Calculated properties

trigonal AlGaCaSi (space group P-3m1, No. 164); DFT-r2SCAN; bulk modulus B 60 GPa
Cu7S4 (space group P1); DFT-r2SCAN; bulk modulus B 74 GPa
rhombohedral Sc<sub>4</sub>CsSiTe<sub>4</sub> (space group R-3m, No. 166); r2SCAN+rVV10; bulk modulus B 52 GPa
triclinic Al<sub>4</sub>Zn<sub>7</sub>Cu<sub>6</sub>Se<sub>8</sub>S<sub>8</sub> (space group P1, No. 1); DFT-r2SCAN; bulk modulus B 74 GPa
MgAl2Si10O24 (space group P1); DFT-PBEsol; bulk modulus B 39 GPa
monoclinic Hf<sub>6</sub>Ge<sub>7</sub>Se<sub>7</sub> (space group P2/c, No. 13); r2SCAN+rVV10; bulk modulus B 107 GPa
monoclinic alumina (Al<sub>2</sub>O<sub>3</sub>) (space group C2/c, No. 15); DFT-r2SCAN; bulk modulus B 216 GPa; vs experimental value: Al2O3 (phase not stated): bulk modulus 253 GPa
cubic thorium(IV) phosphide (Th<sub>3</sub>P<sub>4</sub>) (space group I-43d, No. 220); DFT-r2SCAN; bulk modulus B 111 GPa; vs experimental value: bulk modulus 126 GPa
orthorhombic Zr<sub>12</sub>CsGe<sub>12</sub>Sb<sub>8</sub>Te<sub>4</sub> (space group Cmmm, No. 65); r2SCAN+rVV10; bulk modulus B 63 GPa
monoclinic Ge<sub>7</sub>As<sub>5</sub> (space group C2/m, No. 12); DFT-r2SCAN; bulk modulus B 19 GPa
hexagonal V<sub>4</sub>Rb<sub>3</sub>CsF<sub>12</sub> (space group P6<sub>3</sub>/mmc, No. 194); r2SCAN+U; bulk modulus B 62 GPa
monoclinic Ti<sub>10</sub>ScCuO<sub>22</sub> (space group C2/m, No. 12); r2SCAN+U; bulk modulus B 180 GPa
tetragonal PaDyO<sub>4</sub> (space group I4<sub>1</sub>/a, No. 88); DFT-r2SCAN; bulk modulus B 208 GPa
hexagonal AlZnLa<sub>3</sub>SeS<sub>6</sub> (space group P6<sub>3</sub>, No. 173); r2SCAN+rVV10; bulk modulus B 62 GPa
monoclinic CoFeTbCaSi<sub>4</sub> (space group P2<sub>1</sub>/m, No. 11); DFT-r2SCAN; bulk modulus B 105 GPa
orthorhombic Hf<sub>3</sub>CaN<sub>4</sub> (space group Cmmm, No. 65); DFT-PBEsol; bulk modulus B 236 GPa
trigonal Ir<sub>2</sub>Co<sub>6</sub>Mn (space group P-31m, No. 162); DFT-r2SCAN; bulk modulus B 211 GPa
orthorhombic Sc<sub>3</sub>Se<sub>4</sub> (space group Cmmm, No. 65); DFT-r2SCAN; bulk modulus B 66 GPa
monoclinic SbO<sub>2</sub>(OH)·H<sub>2</sub>O (space group Pc, No. 7); r2SCAN+D4; bulk modulus B 59 GPa
cubic Ir<sub>2</sub>La<sub>2</sub>O (space group Fd-3m, No. 227); DFT-r2SCAN; bulk modulus B 150 GPa
tetragonal InLaSb (space group P4/nmm, No. 129); r2SCAN+rVV10; bulk modulus B 50 GPa
trigonal Ta<sub>8</sub>Sc<sub>3</sub>Tl<sub>2</sub>C<sub>4</sub>S<sub>14</sub> (space group P-3, No. 147); DFT-r2SCAN; bulk modulus B 30 GPa
cubic ReTi (space group Pm-3m, No. 221); DFT-r2SCAN; bulk modulus B 241 GPa
rhombohedral Ag<sub>4</sub>SrSb<sub>2</sub> (space group R-3m, No. 166); DFT-PBEsol; bulk modulus B 62 GPa